First-principles data

## (10-10) Zr$_8$NO$_2$ surface (P-3m1), film thickness 11.7 Å
SevenNet-0 (machine-learned potential) results
γ$_{surf}$: 1.17 J m-2

## (100) intermetallic Cu$_3$Al$_5$ surface (C2/m), film thickness 13.9 Å
AM05 results
remark: doubtful
density of electronic states g(E) within roughly 0.2 eV on either side of the Fermi level: 0.359 states/eV per atom

## Al$_3$InP$_2$Sb$_2$ (P3m1)
evGW@r2SCAN results
theoretical largest E$_g$ near the Fermi energy: 1.165 eV
theoretical ε(lowest unoccupied) − ε(highest occupied): 1.165 eV

## SnZnAgNaS$_4$ (I-4)
r2SCAN results
transverse sound velocity v$_t$ of the polycrystalline aggregate: 1.913 km/s
elastic Debye temperature θ$_D$: 223.7 K

## intermetallic Sr$_2$AgPdNi$_8$ (P-6m2)
WC results
density of electronic states g(E) within roughly 0.4 eV on either side of the Fermi level: 1.200 states/eV per atom
spin polarisation near the Fermi level: -48.46 %
largest local magnetic moment (spin contribution): 0.562 μ_B

## (10-10) intermetallic LaRhGa surface (P-62m), film thickness 6.1 Å
r2SCAN results
vacuum work function: 2.60 eV

## platinum nickel germanide Pt$_5$NiGe$_3$ (Amm2)
r2SCAN results
formation energy per atom: -0.36 eV per atom

## (100) Na$_2$RbSbO$_4$ surface (I-42m), film thickness 8.9 Å
MS-PBEl results
theoretical band-gap energy: 3.04 eV

## magnesium nickel oxide Mg$_2$NiO$_4$ (Imma), Cu dopant on a Ni site, 1/4 substitution
HSE06 results
remark: doubtful: it includes the strain energy of another functional's geometry
energy of substitution: 2.52 eV

## Rh8Sn (I4/mmm), (100) surface, 8.1 Å film
HSE06 results
theoretical band-gap energy: 0.00 eV

## PtSi (platinum monosilicide), thin (101)-oriented layer, ~8 Å thick, outermost Pt replaced by Pd
r2SCAN results
vacuum work function: 4.54 eV

## NiAu5Cu6 (Cmmm), (010) surface, 5.8 Å film
r2SCAN+rVV10 results
remark: doubtful: it includes the strain energy of another functional's geometry
γ$_{surf}$: 1.59 J m-2

## (110) intermetallic CoNiZn$_2$ surface (Fm-3m), film thickness 4.0 Å
rVV10+SOC results
remark: doubtful: it includes the strain energy of another functional's geometry
γ$_{surf}$: 1.52 J m-2

## lanthanum palladium germanide LaPd$_4$Ge$_2$ (P4$_2$/mnm), (001)-oriented surface, film thickness 5.9 Å
r2SCAN results
vacuum work function: 3.69 eV

## intermetallic Ni$_3$Cu (R-3m)
WC results
magnetization M: 0.39 Bohr magnetons per atom

## Nb$_7$C$_3$N$_4$ (P-6m2), B dopant on a C site (site 2 of 2), with 11.1% boron
PBEsol results
density of electronic states g(E) within roughly 0.4 eV on either side of the Fermi level: 0.496 states/eV per atom

## (0001) intermetallic Ti$_2$Mo$_5$ surface (R-3m), film thickness 6.4 Å
PBEsol results
γ$_{surf}$: 3.63 J m-2

## AgCuB$_2$C$_8$N$_8$ (F-43m)
revTPSS results
mean atomic volume: 17.6 Å³/atom

## Cu2ZnGeS4 (copper zinc germanium sulfide) (Fmm2, No. 42)
HSE06 results
theoretical band-gap energy: 1.79 eV
experimental value: Cu2ZnGeS4 (phase not stated): band gap = 1.95 eV

## intermetallic Nb$_{12}$MoW$_3$ (I4/mmm)
r2SCAN results
density: 10.56 g/cc
mean nearest-neighbour distance: 2.819 Å
unit-cell edge length a: 9.230 Å
unit cell dimension c: 6.506 Å
average distance from Mo to its 8 nearest neighbors: 2.818 Å
average distance from W to its 8 nearest neighbors: 2.825 Å

## BiCaBS$_4$ (C2/m), 2D sheet, 1L
r2SCAN+D3(BJ) results
cleavage energy E$_{cl}$: 0.39 J m-2

## Cr$_8$BC$_3$ (P422)
PBEsol results
mean atomic volume: 8.8 Å³/atom

## intermetallic Ca$_2$Cu$_3$Zn (P6$_3$/mmc)
SOGGA results
density of electronic states g(E) within roughly 0.4 eV on either side of the Fermi level: 0.545 states/eV per atom

## intermetallic Y$_2$Cu$_3$Zn$_4$Al (P-4m2), Pb dopant on an Al site, 1/4 substitution
PET-OMAD-S (machine-learned potential) results
energy of substitution: 0.76 eV

## Ba$_2$SiSe$_4$ (Ama2), Ga dopant on a Si site, 1/4 substitution
r2SCAN results
unit-cell edge length a: 10.62 Å
b-axis lattice constant: 10.99 Å
unit cell dimension c: 7.751 Å
average distance from the dopant site to its 4 nearest neighbors: 2.424 Å
lattice volume change on a per-atom basis: 0.041 %

## W3TaNb2Pt6 (C2/m)
r2SCAN results
mean atomic volume: 15.7 Å³/atom

## FePd5, (010) film, about 11 Å thick, with Pt for the outermost Pd
r2SCAN results
spin polarisation near the Fermi level: -40.22 %
largest local magnetic moment (spin contribution): 3.594 μ_B

## Rb2AlGaSe3S (P1)
HSE06 results
CBM effective mass: 0.30 m_e

## magnesium iridium indium oxide Mg$_2$IrInO$_6$ (R3)
r2SCAN results
remark: not the ground state
largest local magnetic moment (spin contribution): 0.981 μ_B

## Mg2Pd8Zn (P4/mmm), Cd substituting for Pd (site 1 of 3), 1 in 32
r2SCAN results
density of electronic states g(E) within roughly 0.4 eV on either side of the Fermi level: 0.612 states/eV per atom

## Al$_2$Ga$_3$P$_2$As$_3$ (C2), Cd dopant on a Ga site (next to 3 As and 1 P), 1/9 substitution
r2SCAN+rVV10 results
remark: doubtful: it includes the strain energy of another functional's geometry
energy of substitution: 1.58 eV

## (0001) intermetallic MgIn$_6$Sn$_2$ surface (P-3m1), film thickness 9.9 Å
PBEsol results
mean nearest-neighbour distance: 3.061 Å
z$_{max}$ − z$_{min}$ of the slab's atomic positions: 7.845 Å
smallest interatomic separation: 3.047 Å